DFT results

- LaTlSe2 (R-3m), neutral Se-on-Tl antisite, 28-atom cell: HSE06@PBE computed maximum gap around the Fermi energy 1.800 eV, computed E_gap (HOMO-LUMO) 1.066 eV, total spin magnetic moment of the cell 3 μB, highest spin magnetic moment among all atomic sites 0.872 μB
- monoclinic Al3GaP2Sb2 (Cm): PBEsol computed min. direct gap 0.667 eV
- A15 Nb3Ge (Pm-3n), Sc substituting for Nb, 4.17% Sc: r²SCAN unit-cell parameter a 5.159 Å, average bond length at the dopant site (14 nearest neighbors) 3.037 Å, relative change in volume per atom 0.658 %
- Ag6InSb (I4/mmm): optB86b-vdW (remark: doubtful: it includes the strain energy of another functional's geometry) ΔE_f 0.03 eV per atom
- (010) orthorhombic HgCdMgS3 surface (Imm2), 8.2-Å-thick slab: PET-OMat-S (machine-learned potential) surface energy per unit area 0.34 J m-2
- (110) tetragonal Al2CoTa surface (P4/mmm), 10.0-Å-thick slab: HSE06 (remark: doubtful: it includes the strain energy of another functional's geometry) surface energy per unit area 1.68 J m-2
- rhombohedral Sc2Te3 (scandium sesquitelluride) (R-3): PBEsol G_VRH 26.27 GPa, polycrystalline Young's modulus (Hill) 64.09 GPa, C11 69.01 GPa, C12 19.89 GPa, C13 24.31 GPa, C33 68.05 GPa
- tetragonal Na2RbCsSe2 (P4mm), substitutional Sr on the Na site, 1 of 8 replaced: r2SCAN+rVV10 computed maximum gap around the Fermi energy 2.347 eV, computed E_gap (HOMO-LUMO) 0.000 eV
- tetragonal Ga4Cu3IrSr2 (P-4m2), neutral Sr vacancy, 30-site supercell: N12 D(E) averaged from about 0.4 eV below to about 0.4 eV above E_F 0.525 states/eV per atom
- hexagonal AlNbTiN (P-6m2): r²SCAN ΔE_f -1.08 eV per atom
- YSO (Cmce), (110) surface, 5.1 Å film: HSE06 E_vac − E_CBM 2.07 eV
- Au6Pd2Hf, (100) film, approximately 12 Å thick, indexed in the unit cell of the ordered structure: HSE06 computed bandgap 0.00 eV